Calculated properties

crystal & space group & system & theory & remark & result \\
\hline
Zr2SiC & P63/mmc & +1% biaxial strain in the (0001) plane & AM05 & - & DOS near E$_F$ (about ±0.2 eV) 0.375 states/eV per atom \\
Rh4Co4Hg4Al3Ga & P-43m & at 1.5 GPa & PBEsol & - & spin polarization near E$_F$ -16.94 %; largest atomic spin magnetic moment 0.223 Bohr magnetons \\
Fe$_4$HfZr & P$\bar{3}$m1 & - & PBEsol & - & DOS near E$_F$ (about ±0.4 eV) 1.005 states/eV per atom; spin polarization near E$_F$ -9.10 %; Voigt–Reuss–Hill shear modulus 78.93 GPa; Young's modulus (Voigt–Reuss–Hill average) 204.9 GPa; single-crystal elastic constant C11 269.1 GPa; single-crystal elastic constant C12 110.8 GPa \\
Hf$_3$OPd & Cmcm & - & GAM & - & DOS near E$_F$ (about ±0.2 eV) 0.546 states/eV per atom \\
Ag$_9$Zn & Pmmm & - & PBEsol & doubtful: the k-mesh, or the interpolation on it, may be too coarse & DOS near E$_F$ (about ±0.2 eV) 0.279 states/eV per atom \\
SrHOCl & P63mc & +2.25% biaxial strain in the (11-20) plane, other dimensions held & mBJ & - & effective mass of electrons 0.52 m0 \\
AsCaCu & P$\bar{6}$m2 & - & PET-OMAD-S (machine-learned potential) & - & E$_f$ -0.78 eV atom⁻¹ \\
Bi$_2$Ga$_7$P$_2$Sb$_3$ & R3m & at 2 GPa & optPBE-vdW & - & volume 27.4 Å3/atom \\
AgCNSe & Pnnm & +2.4% (010) biaxial strain, out-of-plane dimension fixed & r2SCAN & - & hole effective mass m$_h$* harmonically averaged over directions 0.690 m0; energy relative to the unstrained structure 1.570 meV per atom; mean biaxial stress (tension positive) 0.762 GPa \\
Au$_2$Ce$_2$O$_2$STe & Imma & - & PBEsol & - & E$_f$ -1.79 eV atom⁻¹ \\
Ga3BAs4 & Cm & - & GFN1-xTB (tight binding) & - & Debye temperature from elastic wave velocities 316.6 K \\
As$_3$Pd$_4$Sr$_2$ & I$\bar{4}$m2 & at 2 GPa & SevenNet-l3i5 (machine-learned potential) & - & volume 21.0 Å3/atom \\
Ta$_3$Ti$_2$W$_3$ & Immm & +0.8% strain applied along the [001] axis & r2SCAN & - & unit-cell edge length a 3.224 Å; lattice constant b 4.526 Å; unit-cell edge length c 18.52 Å; crystal density 14.62 g cm⁻³; average nearest-neighbor distance ⟨d$_{NN}$⟩ 2.734 Å; shortest center-to-vertex distance in the W coordination polyhedron 2.690 Å \\
LuNi$_2$ Laves phase & Fd$\bar{3}$m & constrained to the PuNi$_2$ lattice & optPBE-vdW & - & total magnetic moment per atom 0.00 μ_B/atom \\
Fe$_2$Ni$_4$Pt & Imm2 & - & EAM (force field) & - & volume 11.4 Å3/atom \\
Ba$_2$La$_2$O$_5$ & P2$_1$/c & biaxially strained by -0.75% in the (001) plane & HSE06 & - & calculated band-gap energy 5.38 eV \\
AlCa$_4$CdPt$_4$ & Pmmm & - & PET-OMat-S (machine-learned potential) & - & volume 22.3 Å3/atom \\
RbZnInCl6 & P312 & - & optPBE-vdW & - & single-crystal elastic constant C13 15.08 GPa; single-crystal elastic constant C33 18.08 GPa; single-crystal elastic constant C44 9.19 GPa; Poisson's ratio (Voigt–Reuss–Hill average) 0.332; aggregate compressional wave velocity V$_P$ 3.213 km/s; v$_t$ (polycrystal) 1.613 km/s \\
Ba2FePbO6 & Fm-3m & at 6 GPa & PBEsol+U & not the ground state & total magnetic moment per atom 0.40 μ_B/atom \\
Co$_5$NiPt$_4$ & Pmmm & - & PBEsol & - & DOS near E$_F$ (about ±0.2 eV) 1.140 states/eV per atom; spin polarization near E$_F$ -64.24 %; largest atomic spin magnetic moment 1.793 Bohr magnetons; uniaxial magnetocrystalline anisotropy constant K$_u$ (positive for easy axis) 0.893 MJ/m³; orbital contribution to the magnetic moment of the most magnetic element 0.064 Bohr magnetons; Voigt–Reuss–Hill shear modulus 122.7 GPa \\
Cr$_2$GeMo & Ama2 & at 9 GPa & r2SCAN & - & longest center-to-vertex distance in the Cr coordination polyhedron 2.885 Å; relative volume change -3.281 % \\
C7H5Br2NO2 & P-1 & +3% uniaxial strain along [001], other dimensions held & HSE06+D3(BJ) & - & calculated minimum direct band gap 3.849 eV; hole effective mass m$_h$* harmonically averaged over directions 3.243 m0 \\
SrWO4 & P2/c & +3% uniaxial strain along [001], other dimensions held & PBEsol & - & calculated band-gap energy 3.13 eV \\
CdGa$_2$La$_3$Rh$_2$ & Amm2 & - & BEEF-vdW & - & E$_f$ -0.65 eV atom⁻¹ \\